Computed values

fluorite-type LuH$_2$ | LDA (VWN)+SOC | average DOS within approximately ±0.2 eV of the Fermi level: 0.198 states/eV per atom | Fermi velocity averaged over the Fermi surface: 6.997 10⁵ m/s
L12 ScAl$_3$, under biaxial strain of -4.5% in the (110) plane | r2SCAN | average DOS within approximately ±0.2 eV of the Fermi level: 0.305 states/eV per atom | Fermi velocity averaged over the Fermi surface: 7.331 10⁵ m/s | intraband plasma frequency ω$_p$ (isotropic average): 5.947 eV | product of resistivity and electron mean free path, averaged over directions: 12.72 10⁻¹⁶ Ω m² | E$_{strained}$ − E$_{unstrained}$: 53.02 meV/atom | mean in-plane stress (negative in compression): -11.77 GPa
bct Sn [I4/mmm] | PBE | average DOS within approximately ±0.2 eV of the Fermi level: 0.548 states/eV per atom | Fermi velocity averaged over the Fermi surface: 14.90 10⁵ m/s | intraband plasma frequency ω$_p$ (isotropic average): 10.97 eV | ħω_p,ab: 11.14 eV | Drude plasma energy ħω_p along the c axis: 10.61 eV | product of resistivity and electron mean free path, averaged over directions: 6.285 10⁻¹⁶ Ω m²
WSiC$_2$ [P3m1] | r2SCAN | average DOS within approximately ±0.2 eV of the Fermi level: 0.251 states/eV per atom | Fermi velocity averaged over the Fermi surface: 4.900 10⁵ m/s | intraband plasma frequency ω$_p$ (isotropic average): 3.853 eV | ħω_p,ab: 3.838 eV | Drude plasma energy ħω_p along the c axis: 3.883 eV | product of resistivity and electron mean free path, averaged over directions: 17.47 10⁻¹⁶ Ω m²
RuCuTi$_2$ [P4/mmm] | WC | average DOS within approximately ±0.2 eV of the Fermi level: 0.952 states/eV per atom | Fermi velocity averaged over the Fermi surface: 2.701 10⁵ m/s
NbC [P$\bar{6}$m2] | PBEsol | average DOS within approximately ±0.2 eV of the Fermi level: 0.812 states/eV per atom | Fermi velocity averaged over the Fermi surface: 3.683 10⁵ m/s | Voigt–Reuss–Hill shear modulus: 105.7 GPa | VRH Young's modulus: 282.4 GPa | C11: 478.2 GPa | C12: 178.9 GPa [measured: NbC (Fm-3m): Young's modulus = 580 GPa; NbC (cubic, Fm-3m): shear modulus = 200 GPa (293 K)]
Cu [Fm$\bar{3}$m] | PBEsol+SOC | average DOS within approximately ±0.2 eV of the Fermi level: 0.303 states/eV per atom | Fermi velocity averaged over the Fermi surface: 10.83 10⁵ m/s
HfAl3 [Pm-3m], on the lattice of HfIr3 | LAK | average DOS within approximately ±0.2 eV of the Fermi level: 0.403 states/eV per atom
TiZr$_2$N$_3$ [I4/mmm] | PW91 | average DOS within approximately ±0.2 eV of the Fermi level: 0.380 states/eV per atom
Sn$_2$Co [I4/mcm] | PBE | average DOS within approximately ±0.2 eV of the Fermi level: 0.539 states/eV per atom
V2C [P-3m1] | PBEsol | average DOS within approximately ±0.2 eV of the Fermi level: 0.526 states/eV per atom
C54 TiSi2 [Fddd], +1.5% uniaxial strain along [010] | PBEsol | average DOS within approximately ±0.2 eV of the Fermi level: 0.366 states/eV per atom | intraband plasma frequency ω$_p$ (isotropic average): 5.143 eV | product of resistivity and electron mean free path, averaged over directions: 12.06 10⁻¹⁶ Ω m² | E$_{strained}$ − E$_{unstrained}$: 3.076 meV/atom | longitudinal stress in uniaxial tension (+) or compression (−): 4.723 GPa [measured: unstrained TiSi2 (Fddd): plasma energy = 4.2 eV (optical)]
K2PtCl6-type Rb$_2$WCl$_6$ | LAK | average DOS within approximately ±0.2 eV of the Fermi level: 1.302 states/eV per atom
ZrWC [P3m1], on the lattice of TiWC | PBE | average DOS within approximately ±0.2 eV of the Fermi level: 0.621 states/eV per atom | Fermi velocity averaged over the Fermi surface: 2.540 10⁵ m/s
In2BPSb2 [I-4m2] | PBE (remark: doubtful) | average DOS within approximately ±0.2 eV of the Fermi level: 0.107 states/eV per atom
ordered Hf$_{0.5}$Ti$_{0.5}$C [I4$_1$/amd] | PBEsol | average DOS within approximately ±0.2 eV of the Fermi level: 0.143 states/eV per atom | Voigt–Reuss–Hill shear modulus: 182.1 GPa | VRH Young's modulus: 440.6 GPa | C11: 531.2 GPa | C12: 109.0 GPa | C13: 115.2 GPa
AuAg$_2$Sb [P3m1] | r2SCAN | average DOS within approximately ±0.2 eV of the Fermi level: 0.315 states/eV per atom | intraband plasma frequency ω$_p$ (isotropic average): 8.315 eV | ħω_p,ab: 8.751 eV | Drude plasma energy ħω_p along the c axis: 7.365 eV | product of resistivity and electron mean free path, averaged over directions: 9.596 10⁻¹⁶ Ω m² | basal-plane ρλ: 8.655 10⁻¹⁶ Ω m²
Sc2C [P-3m1] | PBE | average DOS within approximately ±0.2 eV of the Fermi level: 0.902 states/eV per atom | Fermi velocity averaged over the Fermi surface: 2.104 10⁵ m/s
LaZn [Pm$\bar{3}$m], -1.5% (110) biaxial strain, out-of-plane dimension fixed | PBEsol | average DOS within approximately ±0.2 eV of the Fermi level: 0.977 states/eV per atom | Fermi velocity averaged over the Fermi surface: 4.587 10⁵ m/s | intraband plasma frequency ω$_p$ (isotropic average): 5.272 eV | product of resistivity and electron mean free path, averaged over directions: 10.22 10⁻¹⁶ Ω m² | E$_{strained}$ − E$_{unstrained}$: 4.585 meV/atom | mean in-plane stress (negative in compression): -2.074 GPa
AlB2-type TaB$_2$ [P6/mmm], -3% (11$\bar{2}$0) biaxial strain, out-of-plane dimension fixed | r2SCAN | average DOS within approximately ±0.2 eV of the Fermi level: 0.288 states/eV per atom | Fermi velocity averaged over the Fermi surface: 9.684 10⁵ m/s | intraband plasma frequency ω$_p$ (isotropic average): 9.694 eV | product of resistivity and electron mean free path, averaged over directions: 5.630 10⁻¹⁶ Ω m² | E$_{strained}$ − E$_{unstrained}$: 42.22 meV/atom | mean in-plane stress (negative in compression): -26.62 GPa
NaAg$_2$ [Fd$\bar{3}$m] | LDA (VWN) | average DOS within approximately ±0.2 eV of the Fermi level: 0.269 states/eV per atom
D022 VAl$_3$ | PBE | average DOS within approximately ±0.2 eV of the Fermi level: 0.211 states/eV per atom | Fermi velocity averaged over the Fermi surface: 2.121 10⁵ m/s
Nb$_3$Al [Immm], using the Mo$_3$Al cell parameters | LAK | average DOS within approximately ±0.2 eV of the Fermi level: 0.894 states/eV per atom | Fermi velocity averaged over the Fermi surface: 3.673 10⁵ m/s
β-NiZn [Pm$\bar{3}$m] | revPBE+SOC | average DOS within approximately ±0.2 eV of the Fermi level: 0.576 states/eV per atom | Fermi velocity averaged over the Fermi surface: 4.504 10⁵ m/s
TaMoN$_2$ [P$\bar{6}$m2] | PBEsol | average DOS within approximately ±0.2 eV of the Fermi level: 0.443 states/eV per atom | Fermi velocity averaged over the Fermi surface: 4.896 10⁵ m/s | Voigt–Reuss–Hill shear modulus: 200.1 GPa | VRH Young's modulus: 507.5 GPa | C11: 638.9 GPa | C12: 190.1 GPa
ZrTiNb$_2$N$_4$ [I$\bar{4}$m2] | PBEsol | average DOS within approximately ±0.2 eV of the Fermi level: 0.443 states/eV per atom | Voigt–Reuss–Hill shear modulus: 159.8 GPa | VRH Young's modulus: 408.5 GPa | C11: 659.0 GPa | C12: 133.6 GPa | C13: 125.7 GPa
hexagonal close-packed Y | PBE | average DOS within approximately ±0.2 eV of the Fermi level: 1.968 states/eV per atom | Fermi velocity averaged over the Fermi surface: 2.603 10⁵ m/s
ordered W$_{0.5}$Mo$_{0.5}$ [P4/nmm] | AM05 | average DOS within approximately ±0.2 eV of the Fermi level: 0.511 states/eV per atom | Fermi velocity averaged over the Fermi surface: 5.341 10⁵ m/s
TaNb$_2$C$_3$ [P$\bar{3}$m1] | LDA | average DOS within approximately ±0.2 eV of the Fermi level: 0.319 states/eV per atom
face-centered cubic Pd, +2.25% (001) biaxial strain, out-of-plane dimension fixed | r2SCAN | average DOS within approximately ±0.2 eV of the Fermi level: 2.152 states/eV per atom | Fermi velocity averaged over the Fermi surface: 2.751 10⁵ m/s | intraband plasma frequency ω$_p$ (isotropic average): 6.965 eV | ħω_p,ab: 6.970 eV | Drude plasma energy ħω_p along the c axis: 6.953 eV | product of resistivity and electron mean free path, averaged over directions: 4.615 10⁻¹⁶ Ω m² [measured: unstrained Pd (Fm-3m): plasma energy = 6.5 eV (crystalline, Drude range up to 0.16 eV, damping 0.16 eV, optical), plasma energy = 6.5 eV (crystalline, Drude fit)]
Cu3Au-type Ag$_3$Au, using the Ag$_3$In cell parameters | r2SCAN (remark: doubtful) | average DOS within approximately ±0.2 eV of the Fermi level: 0.298 states/eV per atom
NaIn [Fd-3m] | PBE | average DOS within approximately ±0.2 eV of the Fermi level: 0.237 states/eV per atom | Fermi velocity averaged over the Fermi surface: 7.493 10⁵ m/s